Simulation summary

Task: estimate the r2SCAN result for SrNi5As3 [Cmcm].
Answer: density ρ 7.51 g/cm³, energy above the lowest-energy combination of other phases -63 meV atom⁻¹, cohesive energy E_c 4.28 eV/atom and N(E_F) 0.51 per eV per atom

Q: What does r²SCAN+rVV10 give for CeRhSb [No. 62]?
A: The density ρ is 9.09 g/cm³, the energy above the lowest-energy combination of other phases is -40 meV atom⁻¹, the cohesive energy E_c is 5.40 eV/atom and the N(E_F) is 1.03 per eV per atom.

Q: What does r2SCAN give for BiCu8Ga7O16 [No. 1]?
A: The density ρ is 6.15 g/cm³, the energy above the lowest-energy combination of other phases is 173 meV atom⁻¹ and the cohesive energy E_c is 4.36 eV/atom.

Q: What does r²SCAN+rVV10 give for LiPdZn4 [No. 63]?
A: The density ρ is 7.61 g/cm³, the energy above the lowest-energy combination of other phases is 11 meV atom⁻¹, the cohesive energy E_c is 2.45 eV/atom and the N(E_F) is 0.24 per eV per atom.

Task: estimate the r2SCAN result for Mn3Ni [No. 194].
Answer: density ρ 7.16 g/cm³, energy above the lowest-energy combination of other phases 23 meV atom⁻¹, cohesive energy E_c 3.71 eV/atom and N(E_F) 0.43 per eV per atom

Task: estimate the r2SCAN result for AgCo7Ge8Te8 [No. 1].
Answer: density ρ 7.93 g/cm³, energy above the lowest-energy combination of other phases 76 meV atom⁻¹, cohesive energy E_c 3.61 eV/atom and N(E_F) 0.26 per eV per atom

Task: estimate the r2SCAN result for Sc6FeAs2 [No. 189].
Answer: density ρ 4.39 g/cm³, energy above the lowest-energy combination of other phases 24 meV atom⁻¹, cohesive energy E_c 4.58 eV/atom and N(E_F) 0.77 per eV per atom

Q: What does r²SCAN+rVV10 give for Li2TiF6 [P42/mnm]?
A: The density ρ is 3.13 g/cm³, the energy above the lowest-energy combination of other phases is -59 meV atom⁻¹ and the cohesive energy E_c is 5.04 eV/atom.